Ti2Si2MoC5 (No. 156), ordered P3m1 structure with 0% unlike-atom pairs / PET-MAD-S 1.6 (machine-learned potential) / energy relative to the P3m1 order with 25% unlike pairs: 7.671 meV/atom
Cd5Hg3S8 (No. 156), ordered P3m1 structure with 12% unlike-atom pairs / TPSS (remark: doubtful: it includes the strain energy of another functional's geometry) / energy relative to the P3m1 order with 25% unlike pairs: -0.611 meV/atom
Sc2BiSb (No. 194) / MACE-MPA-0 (machine-learned potential) / energy relative to the P3m1 order with 25% unlike pairs: -10.72 meV/atom
AlGaN2 (No. 156), ordered P3m1 structure with 50% unlike-atom pairs / LDA (remark: doubtful: it includes the strain energy of another functional's geometry) / energy relative to the P3m1 order with 25% unlike pairs: -0.113 meV/atom
In2NP (No. 156), ordered P3m1 structure with 38% unlike-atom pairs / PET-OMat-S (machine-learned potential) / energy relative to the P3m1 order with 25% unlike pairs: 6.021 meV/atom
Sn3SSe3Te2 (P3m1), P3m1 order with 12% unlike pairs / PBEsol+D3(BJ) (remark: doubtful: it includes the strain energy of another functional's geometry) / energy relative to the P3m1 order with 25% unlike pairs: -1.189 meV/atom